Compound; Space group; Case; Method; Calculated band-gap energy [eV]
In3AlBi4; P-4m2; on the lattice of In3AlSb4; r²SCAN; 0.0
tetragonal TaCo2B2; I4/mmm, tetragonal; -2.25% biaxial strain in (110), no Poisson relaxation; LDA; 0.0